{"compound": "Fe3Pd3PtNi2", "space_group": "Cm", "method": "optB88-vdW", "remark": "doubtful: it includes the strain energy of another functional's geometry", "excess enthalpy over a mechanical mixture of C2/m Fe3Pt4Ni2 and C2/m Fe3Pd4Ni2 [meV/atom]": 1.193}